Computed values

CaCu2In4 [Pnma, #62] by r2SCAN → DOS(EF) 0.31 per eV per atom
(AsCl3)3(Cl2) [Cm, #8] by r2SCAN+rVV10 → ΔEf -0.76 eV/atom
CoSCl [C2/m, #12] by r2SCAN+rVV10 → Vzz(Co) 1.14 ×10²¹ V/m², quadrupole asymmetry parameter for cobalt 0.98, Co NQCC (absolute value) 11.5 MHz, highest ν_NQR(Co) 2.21 MHz, Vzz(S) -5.47 ×10²¹ V/m², quadrupole asymmetry parameter for sulfur 0.60
Sb2Te3 [C2/m] by r2SCAN + spin-orbit coupling → valence-band spin splitting Δv 0.00 meV, valence-band spin-splitting constant 0.00 eV Å, energy separation of the spin-split conduction bands 0.00 meV, SOC-induced spin-splitting parameter α (conduction band) 0.00 eV Å